monoclinic HfO2 (space group P21/c), Ba on Hf's site next to N on O's site, charge +2, spin 1/2, on the O site with 3 Hf at a mean 2.08 Å, about C1 symmetry, nucleus: N with 2 O at 1.34 to 1.36 Å, 2 Hf at 2.26 to 2.67 Å and 1 Ba at 2.85 Å, part of the defect and with the most spin
functional: HSE06 hybrid DFT
isotropic hyperfine parameter A_iso of ¹⁴N: 49.3 MHz
¹⁴N anisotropic hyperfine constant b (A∥ = a + 2b): 39.1 MHz
C_Q(¹⁴N): 5.19 MHz
EFG asymmetry parameter η: 0.40
N↑ − N↓ in the atom's Voronoi cell: 0.625 electrons
s-orbital spin population in the atom's PAW sphere: 0.024 electrons